formula & symmetry & case & method & remark & result \\
\hline
an adlayer of C6H6 on Si-terminated TiSi(210) (axes b < c < a) & - & 0.97 nm² cell & rev-vdW-DF2 & - & work function for an areal density of 1.0 adsorbates per nm² 4.05 eV; average Bader charge per adsorbate at a coverage of 1.0 nm⁻² -0.04 e; work function for an areal density of 2.1 adsorbates per nm² 3.75 eV; average Bader charge per adsorbate at a coverage of 2.1 nm⁻² -0.06 e; work function for an areal density of 3.1 adsorbates per nm² 3.54 eV; average Bader charge per adsorbate at a coverage of 3.1 nm⁻² -0.05 e \\
NiSi & Pnma & free-standing (010) slab, 1.17 nm thick,, thickness: 7 atomic layers, adsorbate: H (ordered, top side only), coverage: 3.5 atoms/nm² & r2SCAN meta-GGA & this method missed its lab check on elements' work functions & electron work function W, mean of the top and bottom sides 4.79 eV \\
an adlayer of SiF on Mo(110) & - & 1.12 nm² cell & rev-vdW-DF2 & - & work function for an areal density of 8.9 adsorbates per nm² 6.32 eV; average Bader charge per adsorbate at a coverage of 8.9 nm⁻² -0.14 e; work function for an areal density of 10.7 adsorbates per nm² 6.40 eV; average Bader charge per adsorbate at a coverage of 10.7 nm⁻² -0.12 e; work function for an areal density of 12.5 adsorbates per nm² 6.48 eV; average Bader charge per adsorbate at a coverage of 12.5 nm⁻² -0.11 e \\
Si-terminated C49-TiSi2(021) (unit cell with a < c < b) with an adsorbed layer of SiF & - & 1.36 nm² surface supercell & rev-vdW-DF2 & at best metastable in rev-vdW-DF2 & work function for an areal density of 13.3 adsorbates per nm² 6.52 eV; average Bader charge per adsorbate at a coverage of 13.3 nm⁻² -0.09 e \\
an adlayer of atomic N on Sc/Si-terminated ScSi(010) (axes c < a < b) & - & 1.16 nm² cell & rev-vdW-DF2 & the surface itself rearranges; lies above a mixture of thinner and denser layers in rev-vdW-DF2 & work function for an areal density of 6.9 adsorbates per nm² 3.85 eV; average Bader charge per adsorbate at a coverage of 6.9 nm⁻² -1.97 e; work function for an areal density of 8.6 adsorbates per nm² 4.36 eV; average Bader charge per adsorbate at a coverage of 8.6 nm⁻² -1.97 e \\
coherent epitaxial Nb film on Mo(110) & - & 2 ML film & r2SCAN+rVV10 & - & work function Φ 4.83 eV; nearest-neighbor distance from the first layer to substrate Mo 2.80 Å; q_Bader per atom (first layer) 0.27 e; top-layer spin magnetic moment per atom (Hirshfeld, absolute value) 0.00 Bohr magnetons; d-band center of the topmost atomic layer (EF = 0) 0.99 eV \\
Ir(111) surface carrying 11.8 adsorbed iodine atoms per nm², with no termination before adsorption & - & surface unit cell of 0.76 nm² & r2SCAN+rVV10 & a rebuilt layer, which a real surface needn't reach; this method missed its lab check on level shifts & work function Φ 6.33 eV; work function shift with respect to the unmodified surface 0.68 eV \\
Cu & Fm-3m & freestanding 0.48-nm-diameter nanowire oriented along the [111] direction, 10-atom repeat unit & r2SCAN meta-GGA & this method missed its lab check on elements' work functions; partly reconstructed from the ideal cut; may not be converged in k-points & work function 4.29 eV \\
CoSi2 & Fm-3m & freestanding 0.85-nm-diameter nanowire oriented along the [100] direction, 24 atoms per unit cell, composition Co8Si16 & PBEsol on rescaled r2SCAN geometries & this method missed its lab check on elements' work functions & work function 4.70 eV \\
adlayer of atomic Mo on Mo/N-terminated β-Mo2N(001) & - & 1.08 nm² surface supercell & rev-vdW-DF2 & at best metastable in rev-vdW-DF2; lies above a mixture of thinner and denser layers in rev-vdW-DF2 & work function for an areal density of 11.1 adsorbates per nm² 4.49 eV; average Bader charge per adsorbate at a coverage of 11.1 nm⁻² 0.11 e \\
CoAl & Pm-3m & free-standing (110) slab, 1.2 nm thick,, 6-layer slab & GGA-PBEsol & this method missed its lab check on elements' work functions & work function 4.95 eV \\
OH adlayer on the Co/Si-terminated CoSi(100) surface & - & 1.17 nm² surface supercell & rev-vdW-DF2 & the surface itself rearranges; at best metastable in rev-vdW-DF2 & work function for an areal density of 11.9 adsorbates per nm² 4.68 eV; average Bader charge per adsorbate at a coverage of 11.9 nm⁻² -0.73 e; work function for an areal density of 15.4 adsorbates per nm² 3.96 eV; average Bader charge per adsorbate at a coverage of 15.4 nm⁻² -0.73 e \\
an adlayer of CH3C on Rh(211) & - & 1.07 nm² cell & rev-vdW-DF2 & - & work function for an areal density of 0.9 adsorbates per nm² 4.78 eV; average Bader charge per adsorbate at a coverage of 0.9 nm⁻² -0.21 e; work function for an areal density of 2.8 adsorbates per nm² 4.30 eV; average Bader charge per adsorbate at a coverage of 2.8 nm⁻² -0.29 e; work function for an areal density of 3.7 adsorbates per nm² 4.12 eV; average Bader charge per adsorbate at a coverage of 3.7 nm⁻² -0.26 e \\
one Au atom on suspended single-layer 1H-TaS2 containing one Ta vacancy & - & adsorption minimum, periodically repeated 47-atom sheet & rev-vdW-DF2 & - & Φ (atom side) 5.95 eV \\
RuAl & Pm-3m & freestanding 1.33-nm-diameter nanowire oriented along the [111] direction, 54 atoms per unit cell, composition Al27Ru27 & PBEsol on rescaled r2SCAN geometries & this method missed its lab check on elements' work functions & work function 4.68 eV \\
adlayer of TaCp on Al-terminated Al3Ta(110) & - & 1.86 nm² surface supercell & rev-vdW-DF2 & the program warned about an electronic state & work function for an areal density of 3.8 adsorbates per nm² 3.57 eV; average Bader charge per adsorbate at a coverage of 3.8 nm⁻² -0.23 e \\
CH3C adlayer on the Al/Ir-terminated IrAl(110) surface & - & 1.02 nm² surface supercell & rev-vdW-DF2 & lies above a mixture of thinner and denser layers in rev-vdW-DF2 & work function for an areal density of 8.8 adsorbates per nm² 3.61 eV; average Bader charge per adsorbate at a coverage of 8.8 nm⁻² -0.81 e \\
Br overlayer of adatoms on Si-terminated Mo3Si(110) & - & 1.35 nm² surface supercell & rev-vdW-DF2 & the surface itself rearranges & work function for an areal density of 10.3 adsorbates per nm² 5.06 eV; average Bader charge per adsorbate at a coverage of 10.3 nm⁻² -0.51 e \\
an adlayer of OH on Al-terminated θ-CuAl2(001) & - & 1.46 nm² cell & rev-vdW-DF2 & the surface itself rearranges; may be far too high, as forms that rebuild the surface were set aside & work function for an areal density of 13.7 adsorbates per nm² 3.14 eV; work function for an areal density of 15.1 adsorbates per nm² 3.29 eV; average Bader charge per adsorbate at a coverage of 15.1 nm⁻² -0.88 e \\
coherent epitaxial V film on Au(111) & - & 3 ML film & r2SCAN+rVV10 & - & work function Φ 3.75 eV; nearest-neighbor distance from the first layer to substrate Au 2.72 Å; q_Bader per atom (first layer) 0.47 e; top-layer spin magnetic moment per atom (Hirshfeld, absolute value) 2.28 Bohr magnetons; d-band center of the topmost atomic layer (EF = 0) 0.73 eV \\
Al3Sc & Pm-3m & free-standing 0.8 nm diameter [100] nanowire, 12 atoms per repeat, as Al9Sc3 & r2SCAN meta-GGA & this method missed its lab check on elements' work functions & work function 3.80 eV \\
overlayer of CH3 on Si-terminated HfSi(210) (b < c < a setting) & - & 1.07 nm² surface supercell & rev-vdW-DF2 & at best metastable in rev-vdW-DF2; a forced packing, past saturation & work function for an areal density of 13.1 adsorbates per nm² 4.25 eV; average Bader charge per adsorbate at a coverage of 13.1 nm⁻² -0.57 e \\
NH3 adlayer on the N/Ti-terminated TiN(100) surface & - & 1.07 nm² surface supercell & rev-vdW-DF2 & - & work function for an areal density of 7.5 adsorbates per nm² 2.44 eV; average Bader charge per adsorbate at a coverage of 7.5 nm⁻² -0.12 e; work function for an areal density of 11.2 adsorbates per nm² 2.27 eV; average Bader charge per adsorbate at a coverage of 11.2 nm⁻² -0.06 e \\
single Rh atom on freestanding pristine monolayer 1T-TiS2 & - & adsorption minimum, periodically repeated 48-atom sheet & r2SCAN+rVV10 & - & Φ (atom side) 5.83 eV \\
a disordered RuO2 layer on Ru(0001), with 3.8 OH per nm² (a model of ruthenium's native oxide) & - & 1.57 nm² cell & r2SCAN+rVV10 & one patch of a glass that a learned potential made; the reference surface relaxed to a lower form & work function Φ 5.55 eV \\
OH adlayer on Si-terminated TaSi2(10-12) & - & 1.53 nm² surface supercell & rev-vdW-DF2 & - & work function for an areal density of 0.7 adsorbates per nm² 4.72 eV; average Bader charge per adsorbate at a coverage of 0.7 nm⁻² -0.79 e; work function for an areal density of 2.0 adsorbates per nm² 4.37 eV; average Bader charge per adsorbate at a coverage of 2.0 nm⁻² -0.80 e \\
coherent epitaxial Ir film on Ag(110) & - & 3 ML film & r2SCAN+rVV10 & two layers have merged into one denser, buckled layer & work function Φ 5.36 eV; nearest-neighbor distance from the first layer to substrate Ag 2.79 Å; q_Bader per atom (first layer) -0.12 e; top-layer spin magnetic moment per atom (Hirshfeld, absolute value) 0.00 Bohr magnetons; d-band center of the topmost atomic layer (EF = 0) -2.50 eV \\
adlayer of CH3 on Al-terminated γ-TiAl(110) & - & 1.37 nm² surface supercell & rev-vdW-DF2 & the surface itself rearranges; at best metastable in rev-vdW-DF2; lies above a mixture of thinner and denser layers in rev-vdW-DF2; may be far too high, as forms that rebuild the surface were set aside & work function for an areal density of 13.9 adsorbates per nm² 4.23 eV; average Bader charge per adsorbate at a coverage of 13.9 nm⁻² -0.86 e \\
layer of Co adatoms on the Co(0001) surface & - & 0.85 nm² surface supercell & rev-vdW-DF2 & lies above a mixture of thinner and denser layers in rev-vdW-DF2 & work function for an areal density of 11.8 adsorbates per nm² 4.65 eV; average Bader charge per adsorbate at a coverage of 11.8 nm⁻² 0.00 e; work function for an areal density of 14.1 adsorbates per nm² 4.87 eV; average Bader charge per adsorbate at a coverage of 14.1 nm⁻² -0.01 e; work function for an areal density of 16.5 adsorbates per nm² 5.00 eV; average Bader charge per adsorbate at a coverage of 16.5 nm⁻² -0.02 e \\
MoP & P-6m2 & freestanding 0.63-nm-diameter nanowire oriented along the [10-10] direction, 12 atoms per unit cell, composition Mo6P6 & r2SCAN meta-GGA & this method missed its lab check on elements' work functions; partly reconstructed from the ideal cut & work function 4.46 eV \\
clean Ag(100) & - & surface unit cell of 1.33 nm² & r2SCAN+rVV10 & - & work function Φ 4.28 eV \\
Ca single atom on freestanding graphene with a V6 hole (one C6 ring removed) edged by 6 substitutional N atoms & - & adsorption minimum, periodically repeated 66-atom sheet & r2SCAN+rVV10 & - & Φ (atom side) 3.78 eV \\